{"compound": "AlAu", "space_group": "P2_1/m", "method": "DFT-r2SCAN", "volume [Å3/atom]": 17}
{"compound": "Au4Ba3Pd4Pt", "space_group": "P2", "system": "2/2 SL", "method": "DFT-r2SCAN", "volume [Å3/atom]": 22}
{"compound": "GaRuSc", "space_group": "Imma", "method": "HISS", "volume [Å3/atom]": 16}
{"compound": "Ag2RhRuW4", "space_group": "P4/mmm", "system": "1/1 SL", "method": "DFT-PBEsol", "volume [Å3/atom]": 15}
{"compound": "La2MgPb", "space_group": "Fm-3m", "method": "DFT-HSE06", "volume [Å3/atom]": 31}
{"compound": "Cd2Ni3Pd3", "space_group": "P-6m2", "system": "1/1 SL", "method": "HSE03", "volume [Å3/atom]": 15}
{"compound": "TiCu2", "space_group": "P6/mmm", "method": "PET-OMat-S (machine-learned potential)", "volume [Å3/atom]": 13}
{"compound": "CuRuSc2", "space_group": "Fm-3m", "method": "DFT-r2SCAN", "volume [Å3/atom]": 17}